When Cs$_{2}$AgNiF$_{6}$ (Pmma, orthorhombic) is calculated with r2SCAN+U, the maximum atomic magnetic moment μ$_{max}$ is 1.73 Bohr magnetons, the spontaneous magnetization is 0.00 T, the unsigned degree of spin polarisation at E$_{F}$ is 0.0 % and the magnetic energy difference ΔE = E$_{other}$ − E$_{FM}$ (lowest-energy other order) is -49 meV per magnetic atom. We ran r2SCAN+U on Mn$_{3}$F$_{8}$ (C2, monoclinic) and found that its maximum atomic magnetic moment μ$_{max}$ is 4.17 Bohr magnetons, its spontaneous magnetization is 0.95 T and its magnetic energy difference ΔE = E$_{other}$ − E$_{FM}$ (lowest-energy other order) is 11 meV per magnetic atom. We ran r²SCAN on TiEuSbO₆ (P312) (remark: the magnetic order is undecided) and found that its maximum atomic magnetic moment μ$_{max}$ is 5.97 Bohr magnetons, its spontaneous magnetization is 0.60 T and its magnetic energy difference ΔE = E$_{other}$ − E$_{FM}$ (lowest-energy other order) is 1 meV per magnetic atom. We ran r2SCAN+U+rVV10 on VTcBr$_{6}$ (R$\bar{3}$, rhombohedral) and found that its maximum atomic magnetic moment μ$_{max}$ is 2.46 Bohr magnetons, its spontaneous magnetization is 0.00 T and its magnetic energy difference ΔE = E$_{other}$ − E$_{FM}$ (lowest-energy other order) is -34 meV per magnetic atom. We ran r2SCAN+rVV10 on Ba2ScBi6 (Fm-3m) and found that its maximum atomic magnetic moment μ$_{max}$ is 0.23 Bohr magnetons, its spontaneous magnetization is 0.02 T, its unsigned degree of spin polarisation at E$_{F}$ is 5 % and its magnetic energy difference ΔE = E$_{other}$ − E$_{FM}$ (lowest-energy other order) is 9 meV per magnetic atom. We ran r²SCAN on Li$_{2}$MnSn (P4/nmm, tetragonal) and found that its maximum atomic magnetic moment μ$_{max}$ is 4.10 Bohr magnetons, its spontaneous magnetization is 0.00 T and its magnetic energy difference ΔE = E$_{other}$ − E$_{FM}$ (lowest-energy other order) is -199.5 meV per magnetic atom. We ran r2SCAN+rVV10 on Mn(OH)3·H2O (Pc) and found that its maximum atomic magnetic moment μ$_{max}$ is 3.29 Bohr magnetons, its spontaneous magnetization is 0.00 T and its magnetic energy difference ΔE = E$_{other}$ − E$_{FM}$ (lowest-energy other order) is -3 meV per magnetic atom. When Ag$_{3}$F$_{8}$ (P2$_{1}$/c, monoclinic) is calculated with r2SCANh, the maximum atomic magnetic moment μ$_{max}$ is 0.60 Bohr magnetons, the spontaneous magnetization is 0.00 T and the magnetic energy difference ΔE = E$_{other}$ − E$_{FM}$ (lowest-energy other order) is 0.0 meV per magnetic atom. When KMgNbOF5 (P4mm) is calculated with r²SCAN, the maximum atomic magnetic moment μ$_{max}$ is 0.37 Bohr magnetons, the spontaneous magnetization is 0.00 T and the magnetic energy difference ΔE = E$_{other}$ − E$_{FM}$ (lowest-energy other order) is -86 meV per magnetic atom. When CuNi2F6 (P42/mnm) is calculated with r²SCAN, the maximum atomic magnetic moment μ$_{max}$ is 1.69 Bohr magnetons, the spontaneous magnetization is 0.00 T and the magnetic energy difference ΔE = E$_{other}$ − E$_{FM}$ (lowest-energy other order) is -32 meV per magnetic atom. We ran r2SCAN+rVV10 on RbMn$_{2}$AlO$_{6}$ (P2/m, monoclinic) (remark: the magnetic order is undecided) and found that its maximum atomic magnetic moment μ$_{max}$ is 2.55 Bohr magnetons, its spontaneous magnetization is 0.50 T and its magnetic energy difference ΔE = E$_{other}$ − E$_{FM}$ (lowest-energy other order) is 0.0 meV per magnetic atom. When ZrTiSi (I4/mmm) is calculated with r²SCAN, the maximum atomic magnetic moment μ$_{max}$ is 0.67 Bohr magnetons, the spontaneous magnetization is 0.00 T, the unsigned degree of spin polarisation at E$_{F}$ is 0.0 % and the magnetic energy difference ΔE = E$_{other}$ − E$_{FM}$ (lowest-energy other order) is -10 meV per magnetic atom.